crystal; symmetry; method; remark; result
AgGa5Al4; C2/m, monoclinic; r2SCAN; -; "EFG Vzz (Ag) -4.31 ×10²¹ V/m²; quadrupole asymmetry parameter for silver 0.04"
Tb3CuSnS7; P63, hexagonal; HSE06; 4f levels left out; calculated band-gap energy 2.56 eV
CsTmSiS4; P212121, orthorhombic; r2SCAN+rVV10 shifted to the HSE06 gap; 4f levels left out; "threshold energy for direct absorption of 1 per micrometer 4.25 eV; calculated onset–gap separation (E_onset − E_gap) 0.25 eV; threshold energy for direct absorption of 10 per micrometer 4.65 eV; optical absorption coefficient for vertical transitions at a wavelength of 589 nm 0.00 per μm; ideal solar cell efficiency for a 0.5 μm thick absorber with direct absorption only 0.0 %"
Li5SiP3; Cc, monoclinic; r2SCAN; -; "hole effective mass along the b axis 0.95 m₀; hole eff. mass (10° from c) 2.0 m₀; hole effective mass at 10 degrees from the direction perpendicular to the bc plane 4.6 m₀"
Bi2Se2S; Pnma; r2SCAN shifted to the HSE06 gap + SOC; -; "calculated onset–gap separation (E_onset − E_gap) 0.09 eV; threshold energy for direct absorption of 10 per micrometer 1.55 eV; optical absorption coefficient for vertical transitions at a wavelength of 589 nm 37 per μm; ideal solar cell efficiency for a 0.5 μm thick absorber with direct absorption only 28.7 %"
Mg3Au6In; P21/m, monoclinic; r2SCAN; -; "minimum Mg–Au interatomic distance 2.75 angstrom; minimum Au–In interatomic distance 2.78 angstrom; minimum Au–Au interatomic distance 2.82 angstrom"
Ca2PtCu; P21/m; r2SCAN; -; C46 -0.3 GPa
Zr12Al3Sb; Pmmm, orthorhombic; r2SCAN; -; "Zr 4d orbital occupancy per atom 3.1; centre of gravity of the occupied Zr 4d states with respect to the Fermi energy -1.44 eV; Al 3p orbital occupancy per atom 2.5; centre of gravity of the occupied Al 3p states with respect to the Fermi energy -2.11 eV; Sb 5s orbital occupancy per atom 1.5; centre of gravity of the occupied Sb 5s states with respect to the Fermi energy -10.44 eV"